Calculated properties

At the scalar-relativistic MP2 level, a pair of neutral Kr and Ta atoms in vacuum (lowest-lying state found, central collision (b = 0), energy in the centre-of-mass frame) (remark: not checked against measurements; lacks spin-orbit coupling, which matters here) shows a distance of closest approach (at 1 eV) of 2.368 Å, a distance of closest approach (at 3 eV) of 2.077 Å, a distance of closest approach (at 10 eV) of 1.776 Å, a distance of closest approach (at 30 eV) of 1.489 Å and a distance of closest approach (at 100 eV) of 1.185 Å.
At the scalar-relativistic CCSD(T) level, a pair of neutral Rb and Cs atoms in vacuum (lowest-lying state found, central collision (b = 0), energy in the centre-of-mass frame) (remark: not checked against measurements) shows a distance of closest approach (at 1 eV) of 2.818 Å, a distance of closest approach (at 3 eV) of 2.462 Å, a distance of closest approach (at 10 eV) of 2.059 Å, a distance of closest approach (at 30 eV) of 1.691 Å, a distance of closest approach (at 100 eV) of 1.300 Å and a distance of closest approach (at 300 eV) of 0.977 Å.
At the scalar-relativistic PBE0 level, an isolated pair of neutral Br and Ag atoms (lowest electronic state found, head-on collision, by centre-of-mass energy) (remark: not checked against measurements) shows a distance of closest approach (at 1000 eV) of 0.655 Å and a distance of closest approach (at 3000 eV) of 0.4669 Å.
According to scalar-relativistic r2SCAN, an isolated pair of neutral P and Xe atoms (lowest electronic state found, head-on collision, by centre-of-mass energy) (remark: not checked against measurements) has a distance of closest approach (at 1 eV) of 2.666 Å, a distance of closest approach (at 3 eV) of 2.084 Å, a distance of closest approach (at 10 eV) of 1.740 Å, a distance of closest approach (at 30 eV) of 1.455 Å, a distance of closest approach (at 100 eV) of 1.127 Å and a distance of closest approach (at 300 eV) of 0.830 Å.